WTiTlO5F (space group Ima2, No. 46)
functional: DFT (r2SCAN)
electron mass (along a): 1.8 m_e
electron mass (along c): 2.4 m_e
electron mass (along b): 2.5 m_e

Mo3TlRb2F12 (space group C2/m, No. 12)
functional: r2SCAN+U
electron mass (along b): 1.0 m_e
electron mass (along a): 1.1 m_e

ReCaLi3N3 (space group R-3, No. 148)
functional: DFT (r2SCAN)
electron mass (in the ab plane): 0.96 m_e
electron mass (along c): 1.1 m_e

SrTc2O8 (space group R-3)
functional: DFT (r2SCAN)
electron mass (in the ab plane): 3.7 m_e
electron mass (along c): 2.6 m_e

stishovite (SiO2)
functional: DFT (r2SCAN)
electron mass (in the ab plane): 0.50 m_e
electron mass (along c): 0.39 m_e
expt.: SiO2 (amorphous): electron mass = 0.5 m_e (film, tunnelling effective mass, thermally grown thin oxide, Fowler-Nordheim tunnelling)

LuLiCl4 (space group P2/c, No. 13)
functional: r2SCAN+rVV10
electron mass (at 3° from c): 0.90 m_e
electron mass (along b): 2.0 m_e
electron mass (at 3° from the normal to the bc plane): 3.6 m_e

V3NaK2F12 (space group R-3, No. 148)
functional: r2SCAN+U
electron mass (in the ab plane): 30 m_e

Cr3NaSe3 (space group P63/m, No. 176)
functional: DFT (r2SCAN)
electron mass (in the ab plane): 3.6 m_e
electron mass (along c): 0.39 m_e